First-principles data

formula; symmetry; case; functional; remark; result; observed
tetragonal SiO2 (110); I-4; 6.3 Å thick film; DFT-r2SCAN; -; CBM depth below vacuum 4.51 eV; SiO2 (phase not stated): electron affinity 0.9 eV
Al4P3As; I-42m; neutral O interstitial, under -0.5% of biaxial strain in the (001) plane, 40-atom cell, from the pure elements; DFT (LDA); doubtful: it includes the strain energy of another functional's geometry; formation enthalpy -2.46 eV; -
Ge2SiC; R3m; Ga substituting for Si, 1 in 7; GFN1-xTB (tight binding); -; density of states N(E) averaged over approximately EF ± 0.4 eV 0.186 states/eV per atom; -
wurtzite-derived ZnSiN2 (010); -; 12.6 Å thick film; PET-MAD-S 1.6 (machine-learned potential); -; specific surface energy 2.15 J m-2; -
monoclinic TaZr2HfS8; P2; -; r2SCAN+D3(BJ); doubtful: it includes the strain energy of another functional's geometry; formation enthalpy -1.70 eV/atom; -
zincblende BP (110); F-43m; 6.4 Å thick film; rSCAN; -; CBM depth below vacuum 5.16 eV; -
zincblende CdO (110); -; 9.1 Å thick film; optB88-vdW; -; ionisation energy 5.89 eV; -
Na3BSe2S; Cc; -; DFT-r2SCAN; -; "calculated density 2.839 g/cm³; average nearest-neighbor distance 2.307 Å; cell parameter a 12.10 Å; b-axis lattice constant 6.853 Å; c-axis lattice parameter 8.620 Å; β angle of the conventional unit cell 118.0 degrees"; -